Calculated properties

Q: What does PBEsol give for Co diffusion along the Σ13 (320)[001] symmetric tilt grain boundary in fcc Cu (remark: the same calculation in r2SCAN missed its lab check)?
A: The E_segr vs the solute in its ground-state site in bulk Cu (<0 = bound) is 0.08 eV.

Task: estimate the PBEsol result for lateral Pt diffusion within the coincidence-lattice interface of Cu(111) on Ti-terminated TiN(111) (matched at 4:3 surface cells, rotated by 30°, TiN strained by -2.4% and -2.4%) (remark: the same calculation in r2SCAN missed its lab check; an idealized interface).
Answer: E_segr vs the solute in its ground-state site in bulk Cu (<0 = bound) -0.48 eV

Task: estimate the RPBE result for in-plane B diffusion along the coincidence interface between Cu(111) and Si-terminated 3C-SiC(111) (matched at 13:9 surface cells, rotated by 13.9°, SiC strained by -1.4% and -1.4%) (remark: the same calculation in r2SCAN missed its lab check; an idealized interface).
Answer: E_segr vs the solute in its ground-state site in bulk Cu (<0 = bound) -0.87 eV

Q: What does PBEsol give for S diffusion along the coincidence interface of Cu(111) with Ta-terminated trigonal Ta2N(0001) (matched at 13:9 surface cells, rotated by 13.9°, Ta2N strained by -1.2% and -1.2%) (remark: the same calculation in r2SCAN missed its lab check; an idealized interface)?
A: The E_segr vs the solute in its ground-state site in bulk Cu (<0 = bound) is -0.95 eV.